compound	space group	case	theory	result
Mg2Nb3VN6	P63/mcm	-	DFT-r2SCAN	formation energy -1.31 eV/atom
hexagonal GeMn3	-	(10-10) face	DFT-r2SCAN	work function 4.53 eV
orthorhombic trilithium hexafluoroaluminate	-	-	G0W0@r2SCAN	calculated least direct gap by G0W0 with spin-orbit coupling 14.06 eV; calculated excess of the least direct gap over the band gap by G0W0 with spin-orbit coupling 0.00 eV
orthorhombic Al2BaO5Pd	C222_1, No. 20	-	DFT-r2SCAN	formation energy -2.62 eV/atom